Be-substituted rocksalt CaO (8 Be_Ca per 16-f.u. cell), one quasirandom arrangement, vanishing stress tensor, sp. gr. P1, pseudocubic directions labeled so that a ≤ b ≤ c by GGA-PBEsol (remark: not checked against measurements; the rock-salt cell is probably only metastable; the rock-salt cell is partly reconstructed; includes local shifts around the defects) => mean polar displacement of Ca along a 0.144 Å, mean polar displacement of Ca along b 0.074 Å, mean polar displacement of Ca along c 0.183 Å, ionic polarization from formal charges 45.8 μC/cm²